1. AbA/BcB/CaC-stacked 3-layer MoS₂, site letters run upward, anions uppercase, external field D/ε0 measured along the upward normal, nuclei fixed, step = V_above − V_below in vacuum once the external field's own potential is taken out: DFT-LDA (remark: not checked against measurements) electrostatic potential step at -2 V/nm -3290.7 mV, electrostatic potential step at -1 V/nm -1728.0 mV, electrostatic potential step at -0.4 V/nm -792.1 mV, electrostatic potential step at 0 V/nm -168.0 mV, electrostatic potential step at 0.4 V/nm 455.9 mV, electrostatic potential step at 1 V/nm 1391.9 mV